First-principles data

AlB2-type magnesium diboride, positive charge carriers (holes) by HSE06+SOC => Seebeck coefficient at 300 K (doping 1e+18 per cm³) 3 μV/K, Seebeck coefficient at 300 K (doping 1e+19 per cm³) 3 μV/K, Seebeck coefficient at 300 K (doping 1e+20 per cm³) 3 μV/K, Seebeck coefficient at 300 K (doping 1e+21 per cm³) 3 μV/K
BaMg$_{3}$Sn$_{2}$ [C2/m] by r²SCAN+SOC (remark: The undoped crystal's own electrons and holes change the coefficient by 10 μV/K or more up to 10²¹ per cm³ at 300 K, up to 10²¹ at 600 K and up to 10²¹ at 900 K, and the second set's often at heavier doping and lower temperature too. Those values hang on the overlap, and on giving electrons and holes the same relaxation time. r2SCAN can close a real gap. HSE06 gives these bands no gap) => undoped Seebeck coefficient (third, 300 K) 10 μV/K, undoped Seebeck coefficient (third, 600 K) 28 μV/K, undoped Seebeck coefficient (third, 900 K) 32 μV/K
Hg$_{2}$ZnTe$_{3}$ [Cc] by HSE06+SOC => undoped conductivity over relaxation time (best conducting, 300 K) 0.00072 ×10¹⁸ per Ω m s, undoped conductivity over relaxation time (best conducting, 600 K) 0.071 ×10¹⁸ per Ω m s, undoped conductivity over relaxation time (best conducting, 900 K) 0.39 ×10¹⁸ per Ω m s, undoped conductivity over relaxation time (second, 300 K) 0.00070 ×10¹⁸ per Ω m s, undoped conductivity over relaxation time (second, 600 K) 0.070 ×10¹⁸ per Ω m s, undoped conductivity over relaxation time (second, 900 K) 0.38 ×10¹⁸ per Ω m s
Ca$_{2}$Pd$_{2}$Ag [Immm] by r2SCAN meta-GGA => mean on site force constant (Ca) 60 N/m, mean on site force constant (Pd) 82 N/m, mean on site force constant (Ag) 84 N/m